Calculated properties

crystal; space group; method; result
tetragonal TiRuRhSb; I-4m2, no. 119; DFT-r2SCAN; "real relative permittivity (n² − k²) at 633 nm 20; ε2 at 633 nm 25"
CaYS2; R-3m; DFT-r2SCAN; "elastic constant C11 146 GPa; elastic constant C12 38.0 GPa; elastic constant C13 53.0 GPa; elastic constant C33 130 GPa; elastic constant C44 67.5 GPa; elastic constant C14 21.7 GPa"
monoclinic Rb3Ho2TmO6; C2/m, no. 12; DFT-r2SCAN; energy separation ΔE to the next valence band 0.00 eV
TiFe4Au; F-43m; DFT-r2SCAN; calculated band gap including spin-orbit coupling 0.00 eV
PtCuSb; Cmce; DFT-r2SCAN; "avg. Bader vol. (Pt) 20.3 Å³; avg. Bader vol. (Cu) 12.2 Å³; avg. Bader vol. (Sb) 20.3 Å³"
famatinite Cu3SbS4; -; DFT-r2SCAN; "interband part of Im ε(ω) at a photon energy of 3 eV 8.8; interband part of Im ε(ω) at a photon energy of 5 eV 5.9"
orthorhombic MnMoN2; Pbcm, no. 57; DFT-r2SCAN; "b-axis hole effective mass 1.6 m0; m*h,a 2.0 m0; hole eff. mass (c direction) 3.0 m0"
C30H22Cl2N2O4Pt; P-1; r²SCAN+rVV10; "energy above the ground-state hull 239 meV atom⁻¹; cohesive energy of the solid 5.26 eV/atom; crystallographic density Dx 1.87 g cm⁻³; DFT+SOC formation energy -0.141 eV/atom"